Formula & Space group & System & Functional & Remark & Result \\
\hline
Y$_{2}$IrSi & Amm2 & uniaxial [001] strain of +1% & DFT (r2SCAN) & - & lattice constant a 3.908 Å; lattice constant b 4.201 Å; lattice constant c 10.75 Å; density 7.493 g/cm³; mean distance to the nearest neighbour 2.718 Å; shortest distance from Ir to its first shell of neighbours 2.465 Å \\
PdPbF$_{6}$ & R$\bar{3}$ & - & hybrid DFT (HSE06) & doubtful: it relaxed to a cell whose proportions differ from the given one's by over 8% & energy of formation -1.8 eV/atom \\
TiWS$_{2}$Te$_{2}$ & P$\bar{6}$m2 & uniaxial [11$\bar{2}$0] strain of -2% & r2SCAN+rVV10 & - & lattice constant a 3.433 Å; lattice constant c 13.15 Å; density 6.904 g/cm³; mean distance to the nearest neighbour 2.581 Å; shortest distance from Te to its first shell of neighbours 2.705 Å; longest distance from Te to its first shell of neighbours 2.718 Å \\
Ba2CdAl2O6 & C2/m & - & HISS & without LO-TO splitting & top optical phonon 953 cm-1 \\